First-principles data

We ran hybrid DFT (HSE06) on ordered In0.25Ga0.75As0.25Sb0.75 [R3m, No. 160] ((0001) biaxial strain, ε = -3%) and found that its density of states within about 0.2 eV of the Fermi level is 0.030 states/eV per atom, its energy relative to the unstrained cell is 20.19 meV/atom and its mean in-plane stress, positive in tension is -3.909 GPa.
When Sn3Se4Te2 [P-3m1] (+1.6% uniaxial strain along [11-20], other dimensions held) is calculated with rVV10, the density of states within about 0.2 eV of the Fermi level is 0.381 states/eV per atom, the energy relative to the unstrained cell is 1.552 meV/atom and the uniaxial stress, positive in tension is 1.059 GPa.
We ran DFT (r2SCAN) on V2MoMn [F-43m, No. 216] and found that its density of states within about 0.2 eV of the Fermi level is 0.560 states/eV per atom and its mean Fermi velocity is 4.819 10⁵ m/s.
When ReFe2In [Fm-3m, No. 225] (at the lattice parameters of MnFe2In) is calculated with DFT (LDA), the density of states within about 0.2 eV of the Fermi level is 1.050 states/eV per atom, the mean Fermi velocity is 2.046 10⁵ m/s, the spin polarisation near the Fermi level is 66.54 % and the largest spin moment on one atom is 0.841 μB.
We ran optB88-vdW on CdLaSn [P63/mmc] and found that its density of states within about 0.2 eV of the Fermi level is 0.642 states/eV per atom.
When Mg3PtSi3Ge2 [P-62m, No. 189] is calculated with DFT (r2SCAN), the density of states within about 0.2 eV of the Fermi level is 0.282 states/eV per atom.
We ran HSE12s on Mg2Y2CuAu3 [I4mm, No. 107] and found that its density of states within about 0.2 eV of the Fermi level is 0.497 states/eV per atom.
When Zr3Te [Pm-3m] is calculated with HISS, the density of states within about 0.2 eV of the Fermi level is 0.887 states/eV per atom.
We ran BLYP on TaZrN [P4/nmm, No. 129] and found that its density of states within about 0.2 eV of the Fermi level is 0.683 states/eV per atom.
We ran BEEF-vdW on MoGeSi [Imm2, No. 44] (at the lattice parameters of TiGeSi) and found that its density of states within about 0.2 eV of the Fermi level is 0.376 states/eV per atom and its mean Fermi velocity is 4.502 10⁵ m/s.
When MoP2 (molybdenum diphosphide) [Cmc2_1, No. 36] (+4.5% shear deformation between [001] and [010]) is calculated with DFT-PBEsol, the density of states within about 0.2 eV of the Fermi level is 0.170 states/eV per atom, the Drude plasma energy (mean over directions) is 2.076 eV, the resistivity times mean free path, ρλ (mean over directions) is 45.98 10⁻¹⁶ Ω m², the energy relative to the unstrained cell is 14.39 meV/atom and the shear stress is 7.100 GPa.
When Al5P3Bi2 [R3m, No. 160] is calculated with DFT-PBEsol, the density of states within about 0.2 eV of the Fermi level is 0.105 states/eV per atom, the shear modulus (Hill average) is 29.05 GPa, the Young's modulus (Hill average) is 75.37 GPa, the elastic constant C11 is 102.8 GPa, the elastic constant C12 is 42.81 GPa and the elastic constant C13 is 35.36 GPa.
We ran r²SCAN+D4 on Ag5Cu3 [P4/mmm] (-0.75% uniaxial strain along [110]) and found that its density of states within about 0.2 eV of the Fermi level is 0.260 states/eV per atom, its energy relative to the unstrained cell is 0.070 meV/atom and its uniaxial stress, positive in tension is -0.390 GPa.
We ran AM05 on Pt2CoAl3 [P4/mmm] (+1.5% uniaxial strain along [110], other dimensions held) and found that its density of states within about 0.2 eV of the Fermi level is 0.576 states/eV per atom.
We ran optPBE-vdW on CGe2Si5 [R3m, No. 160] and found that its density of states within about 0.2 eV of the Fermi level is 0.065 states/eV per atom.
We ran rev-vdW-DF2 on TaS2 (tantalum(IV) sulfide) [R-3m, No. 166] (+4.5% shear deformation between [11-20] and [1-100]) and found that its density of states within about 0.2 eV of the Fermi level is 0.503 states/eV per atom, its mean Fermi velocity is 5.328 10⁵ m/s, its energy relative to the unstrained cell is 8.057 meV/atom and its shear stress is 2.982 GPa.
We ran optB86b-vdW on ordered ScSb0.5P0.5 [P6_3/mmc, No. 194] and found that its density of states within about 0.2 eV of the Fermi level is 0.395 states/eV per atom.
When Hf2TaSe4Te2 [P3m1, No. 156] (uniaxial strain ε = +0.5% along [1-100]) is calculated with r²SCAN+D3(BJ), the density of states within about 0.2 eV of the Fermi level is 0.351 states/eV per atom, the energy relative to the unstrained cell is 0.207 meV/atom and the uniaxial stress, positive in tension is 0.510 GPa.
We ran HISS on V2Tl [I4/mmm, No. 139] and found that its density of states within about 0.2 eV of the Fermi level is 0.397 states/eV per atom and its mean Fermi velocity is 6.190 10⁵ m/s.
When RuCoPbO6 [P312, No. 149] (under 2 GPa) is calculated with v2-sregTM, the density of states within about 0.2 eV of the Fermi level is 0.326 states/eV per atom, the spin polarisation near the Fermi level is 55.37 % and the largest spin moment on one atom is 0.923 μB.
When InAl3N2P2 [Cm] is calculated with DFT (r2SCAN), the density of states within about 0.2 eV of the Fermi level is 0.028 states/eV per atom.
We ran DFT (r2SCAN) on Hf2CrRh [P4/mmm, No. 123] and found that its density of states within about 0.2 eV of the Fermi level is 0.540 states/eV per atom, its mean Fermi velocity is 3.811 10⁵ m/s, its spin polarisation near the Fermi level is -49.54 % and its largest spin moment on one atom is 1.756 μB.
When TaAlPt3 [Cmcm, No. 63] (at the lattice parameters of TaAlRu3) is calculated with OFR2, the density of states within about 0.2 eV of the Fermi level is 0.424 states/eV per atom.
When ScHf4Ti [Amm2, No. 38] ((100) biaxial strain, ε = +1.2%) is calculated with DFT-PBEsol, the density of states within about 0.2 eV of the Fermi level is 0.734 states/eV per atom, the energy relative to the unstrained cell is 3.595 meV/atom and the mean in-plane stress, positive in tension is 2.249 GPa.